DFT results

cubic C (100)/trigonal CaMg2N2 (10-11) heterointerface, lattice match 3 by r2SCAN+rVV10 with HSE06 band edges → valence band offset E_v(C) − E_v(CaMg2N2) -0.771 eV, conduction band offset E_c(C) − E_c(CaMg2N2) 1.23 eV
orthorhombic SrHfO3 (010)/orthorhombic SrSnO3 (010) heterointerface by r2SCAN+rVV10 with HSE06 band edges → valence band offset E_v(SrHfO3) − E_v(SrSnO3) 0.0409 eV, conduction band offset E_c(SrHfO3) − E_c(SrSnO3) 2.21 eV
cubic SrF2 (110)/orthorhombic CsPbBr3 (010) heterointerface by r2SCAN+rVV10 with HSE06 band edges → valence band offset E_v(SrF2) − E_v(CsPbBr3) -4.38 eV, conduction band offset E_c(SrF2) − E_c(CsPbBr3) 3.02 eV
cubic BaSnO3 (100)/cubic CaO (100) heterointerface by r2SCAN+rVV10 with HSE06 band edges → valence band offset E_v(BaSnO3) − E_v(CaO) -0.674 eV, conduction band offset E_c(BaSnO3) − E_c(CaO) -3.40 eV
cubic SrF2 (110)/cubic CaS (100) heterointerface by r2SCAN+rVV10 with HSE06 band edges → valence band offset E_v(SrF2) − E_v(CaS) -5.25 eV, conduction band offset E_c(SrF2) − E_c(CaS) 0.424 eV
P63/mmc MoTe2(0001) on P42/nmc HfO2(101) by r2SCAN+rVV10 with HSE06 band edges → valence band offset E_v(MoTe2) − E_v(HfO2) 2.56 eV, conduction band offset E_c(MoTe2) − E_c(HfO2) -2.54 eV
cubic GaP (110)/rhombohedral Sr3V2O8 (01-12) heterointerface by r2SCAN+rVV10 with HSE06 band edges → valence band offset E_v(GaP) − E_v(Sr3V2O8) 3.41 eV, conduction band offset E_c(GaP) − E_c(Sr3V2O8) 0.394 eV
trigonal MgBr2 (0001)/cubic LiF (100) heterointerface by r2SCAN+rVV10 with HSE06 band edges → valence band offset E_v(MgBr2) − E_v(LiF) 1.44 eV, conduction band offset E_c(MgBr2) − E_c(LiF) -4.95 eV